| Compound | Space group | Method | Volume [Å3/atom] |
|---|---|---|---|
| C1 N1 O1 Rb1 | R3m | PBE0 | 23.5 |